First-principles data

ScAg2YO4 (P-3m1, no. 164), at 600 K / r2SCAN / lattice thermal conductivity κ_L: 4.8 W/m·K / lattice thermal conductivity without isotope scattering: 4.8 W/m·K / lattice thermal conductivity of a polycrystal with 100 nm grains: 3.8 W/m·K / phonon thermal diffusivity D_ph: 1.8 mm²/s / ρc_v: 2.59 MJ/(m³ K) / heat-capacity-weighted mean anharmonic linewidth relative to frequency (%): 7.7
LiLuW2O8 (P2/c), at 600 K / r2SCAN / lattice thermal conductivity κ_L: 1.6 W/m·K / lattice thermal conductivity without isotope scattering: 1.6 W/m·K / lattice thermal conductivity of a polycrystal with 100 nm grains: 1.5 W/m·K / phonon thermal diffusivity D_ph: 0.49 mm²/s / ρc_v: 3.18 MJ/(m³ K) / heat-capacity-weighted mean anharmonic linewidth relative to frequency (%): 7.0
SnCuBiS4 (Imma, no. 74), at 300 K / r2SCAN / lattice thermal conductivity κ_L in the a direction: 1.6 W/m·K / b-direction phonon thermal conductivity k_ph: 1.6 W/m·K / c-axis lattice thermal conductivity: 1.6 W/m·K
Ca4P6N12S (I-43m, no. 217), at 600 K / r2SCAN / lattice thermal conductivity κ_L: 2.6 W/m·K / lattice thermal conductivity without isotope scattering: 2.6 W/m·K / lattice thermal conductivity of a polycrystal with 100 nm grains: 2.4 W/m·K / phonon thermal diffusivity D_ph: 1.0 mm²/s / ρc_v: 2.48 MJ/(m³ K) / heat-capacity-weighted mean anharmonic linewidth relative to frequency (%): 3.7